First-principles data

HSE06+D3 run on Be2F3I (Cm), +0.5% strain applied along the [010] axis finished: calculated energy gap = 6.1 eV
hybrid DFT (HSE06) run on SrN6 (P21/m) finished: calculated energy gap = 5.2 eV
HSE12s run on Pd4MnNi4 (I4/mmm) finished: calculated energy gap = 0.0 eV
DD-RSH-CAM run on ZnGa2S2TeSe (P1) finished: calculated energy gap = 2.7 eV
DFT (r2SCAN) run on ZrTiPt10 (C2/m) finished: calculated energy gap = 0.0 eV
BLYP run on rambergite (MnS) (remark: not the ground state) finished: calculated energy gap = 0.1 eV
HSEsol run on NbMo (C2/m) finished: calculated energy gap = 0.0 eV
DFT (PBEsol) run on Ca2RuPdZn (Imm2) finished: calculated energy gap = 0.0 eV